First-principles data

crystal, space group, theory, remark, result
trigonal Pb7Ge9, P3m1, r2SCAN, without LO-TO splitting, top optical phonon 242 cm⁻¹
rhombohedral InCa2CsCl6, R3, HSE06, -, calculated band gap 4.92 eV